Simulation summary

| Compound | Case | Method | Remark | Result |
|---|---|---|---|---|
| freestanding ZrO2 membrane with (101) faces and 6 cation layers, derived from the tetragonal P42/nmc polymorph | indexed to lattice parameters 3.6, 3.6 and 5.2 Å, clean slab, each 45 Å² surface cell containing 1 O vacancy and 2 Sm on second-cation-layer Zr sites | r2SCAN+rVV10 | not checked against measurements; the k-mesh can miss a band edge; 4f levels left out | depth of the valence band maximum below the vacuum level of the face near the dopants 6.00 eV; IP (far surface) 7.15 eV; electron affinity of the surface near the dopants 2.03 eV; electron affinity E_ea of the film face away from the dopants 3.17 eV; computed electronic band gap (counting any surface states) 4.0 eV |
| antipolar Pbca HfO2 (201) slab in vacuum (8 cation layers) | 3 adsorbed H2O per face per 74 Å² surface unit cell, indices based on a 10.0 × 5.2 × 5.0 Å unit cell | r2SCAN+rVV10 | not checked against measurements; sensitive to the arrangement of H; the k-mesh can miss a band edge | ionisation potential referenced to the higher of the two faces' vacuum levels 7.14 eV; ionisation potential referenced to the lower of the two faces' vacuum levels 6.77 eV; electron affinity χ on the side with the higher vacuum level 2.40 eV; electron affinity relative to the lower of the film's two vacuum levels 2.03 eV; computed electronic band gap (counting any surface states) 4.7 eV |
| free-standing (100) slab of polar orthorhombic (Pca21) ZrO2 with 6 cation layers | clean 1×2 slab, polar direction c, 1 V_O and 2 substitutional Dy on Zr sites per 51 Å² cell, dopants in cation layer 1 (surface) | one-shot HSE06 on r2SCAN+rVV10 orbitals and geometries | not checked against measurements; the doped film is only metastable; the k-mesh can miss a band edge; 4f levels left out | depth of the valence band maximum below the vacuum level of the face near the dopants 7.31 eV; IP (far surface) 8.35 eV; electron affinity of the surface near the dopants 2.09 eV; electron affinity E_ea of the film face away from the dopants 3.12 eV; computed electronic band gap (counting any surface states) 5.2 eV |
| unsupported (-111) nanosheet comprising 6 cationic layers of m-Hf0.5Zr0.5O2 (P21/c) | Hf/Zr alternating planes, non-passivated, 1 Ba_Hf and 1 V_O in each 44 Å² cell, dopants placed in the second cation layer | r2SCAN+rVV10 | not checked against measurements; the k-mesh can miss a band edge | depth of the valence band maximum below the vacuum level of the face near the dopants 6.20 eV; IP (far surface) 6.83 eV; electron affinity of the surface near the dopants 2.46 eV; electron affinity E_ea of the film face away from the dopants 3.09 eV; computed electronic band gap (counting any surface states) 3.7 eV |